Simulation summary

an extra Ir atom in amorphous Si4O5N2, charge -1, Fermi level at mid-gap, mean over cells' lowest sites | PBEsol on r²SCAN geometries (remark: not checked against measurements; a learned potential made the glass) | heat of solution relative to bulk Ir 3.10 eV | formation energy with μ_Ir set to the energy of an isolated Ir atom -5.28 eV